With LC-ωPBE-D3(BJ)/SMD//B3LYP-D4, we obtain for the oxidation of the Si-Si bond in the silicon cluster model SiH2(OH)-SiH3 by aqueous H2O2/HCl (extra explicit H2O: 3, etchant: 1 M and preassociated, oxidation: multistep) (remark: this method missed its lab check; the change with temperature is unreliable) a log₁₀(k_TST/s⁻¹) per bond (80 °C, [preassociated etchant] = 1 M) of -5.1.
With r2SCAN-D4/SMD//B3LYP-D4, we obtain for the aqueous reaction of the OH⁻ ion with Al(OH)2(H2O)–OSi(OH)3 (a molecular model of aluminum silicate) to cleave the Al–O linkage (hydrolytic pathway, 1 M etchant, 3 added explicit waters) (remark: this method missed its lab check; the change with temperature is unreliable; the metal has fewer neighbors than in many solids, so may react far more easily than its film; the metal may hold too few waters; ωB97M-V's barriers on metals are below measured ones; forms with a further bridge, which can be much lower, were left out) a log10 of the Eyring rate constant per bond (s⁻¹) at 80 °C and 1 M etchant of 4.8.
With ωB97M-V/C-PCM//B3LYP-D4, we obtain for the aqueous cleavage of the Si-O bond of Si(OH)2F-OSiH3 (a cluster model of SiO2) by HF2⁻ (4 further explicit waters, etchant at 1 mol/L, associative path) (remark: this method missed its lab check; the change with temperature is unreliable) a log10 of the Eyring rate constant per bond (s⁻¹) at 80 °C and 1 M etchant of 6.6.
Calculations on the aqueous cleavage of the Si-O bond of Si(OSiH3)2(OH)-OH (a cluster model of SiO2) by HF with HCl (3 further explicit waters, etchant at 1 mol/L, its parts already together, associative path) with r2SCAN-D4/SMD//B3LYP-D4 (remark: this method missed its lab check; the change with temperature is unreliable) yield a log₁₀(k_TST/s⁻¹) per bond (80 °C, [preassociated etchant] = 1 M) of 2.9.
With r2SCAN-D4/SMD//B3LYP-D4, we obtain for wet-chemical oxidation of the Si-Si bond in the SiGe model cluster Si(OH)3-Si(SiH3)(GeH3)2 by aqueous HO2⁻ (3 more waters included explicitly, 1 mol dm⁻³ etchant, oxidation proceeds stepwise) (remark: this method missed its lab check; the change with temperature is unreliable) a log10 of the Eyring rate constant per bond (s⁻¹) at 80 °C and 1 M etchant of 6.4.
With r2SCAN-D4/SMD//B3LYP-D4, we obtain for the scission of the Si-N bond of Si(NH2)2(OH)-NHSiH3 (a Si3N4 model cluster) by HF2⁻ in aqueous solution (associative attack at 1 molar etchant, with 4 more water molecules included explicitly) (remark: this method missed its lab check; the change with temperature is unreliable; probably overstates the barrier, as another protonated group would leave first; ωB97M-V's Si-N barriers are far below those from measured etch rates) a log10 of the Eyring rate constant per bond (s⁻¹) at 80 °C and 1 M etchant of 3.5.
With ωB97M-V/C-PCM//B3LYP-D4, we obtain for the aqueous cleavage of the Si-N bond of SiF3-N(CH3)SiH3 (a cluster model of SiCN) by OH⁻ (3 further explicit waters, etchant at 1 mol/L, associative path) (remark: this method missed its lab check; the change with temperature is unreliable; ωB97M-V's Si-N barriers are far below those from measured etch rates) a log10 of the Eyring rate constant per bond (s⁻¹) at 80 °C and 1 M etchant of 5.6.
With LC-ωPBE-D3(BJ)/SMD//B3LYP-D4, we obtain for aqueous Cd-Se scission with HBr as the etching species (Cd(OH)(H2O)2-SeH cluster for CdSe) (1 M pre-complexed etchant, +3 explicit H2O, new metal-ligand bond forms first) (remark: this method missed its lab check; the change with temperature is unreliable; the metal has fewer neighbors than in many solids, so may react far more easily than its film; the metal may hold too few waters; ωB97M-V's barriers on metals are below measured ones) a log₁₀(k_TST/s⁻¹) per bond (80 °C, [preassociated etchant] = 1 M) of 5.4.
With ωB97M-V/C-PCM//B3LYP-D4, we obtain for the aqueous cleavage of the Si-O bond of Si(OH)3-OC(O)CH3 (a cluster model of deposited SiO2) by water (model with 3 extra explicit waters, reacting associatively in pure water) (remark: this method missed its lab check; the change with temperature is unreliable; rough, as its top isn't a saddle) a log₁₀(k_TST/s⁻¹) per bond (pure H₂O, 80 °C) of 3.5 and a log₁₀(k_TST/s⁻¹) per bond (pure H₂O, 160 °C) of 3.7.
Calculations on the aqueous cleavage of the Si-O bond of Si-OH at a corner of the cube Si8O12, whose other corners bear H (a cluster model of SiO2) by HF2⁻ (associative attack at 1 molar etchant, with 3 more water molecules included explicitly) with LC-ωPBE-D3(BJ)/SMD//B3LYP-D4 (remark: this method missed its lab check; the change with temperature is unreliable) yield a log10 of the Eyring rate constant per bond (s⁻¹) at 80 °C and 1 M etchant of 2.1.
With r2SCAN-D4/SMD//B3LYP-D4, we obtain for the aqueous cleavage of the Si-H bond of Si-H at a corner of a ten-atom cage cut from silicon and capped with H, as on a (111) face (a cluster model of silicon) by acid hydrolysis with H3O⁺ (3 further explicit waters, etchant at 1 mol/L, direct path with no adduct) (remark: this method missed its lab check; the change with temperature is unreliable; probably too high, as the hydronium must stay beside the bond) a log10 of the Eyring rate constant per bond (s⁻¹) at 80 °C and 1 M etchant of -13.2 and a log10 of the Eyring rate constant per bond (s⁻¹) at 160 °C and 1 M etchant of -10.2.
Calculations on the cleavage of the Zr–O bond by aqueous F⁻ in the Zr(OH)F2-OZr(OH)3 cluster model of ZrO2 (with 3 extra explicit water molecules and 1 M etchant, route where the new group first attaches to the metal) with PBE0-D3(BJ)/SMD//B3LYP-D4 (remark: this method missed its lab check; the change with temperature is unreliable; the metal has fewer neighbors than in many solids, so may react far more easily than its film; the metal may hold too few waters; ωB97M-V's barriers on metals are below measured ones; forms with a further bridge, which can be much lower, were left out) yield a log10 of the Eyring rate constant per bond (s⁻¹) at 80 °C and 1 M etchant of 4.1.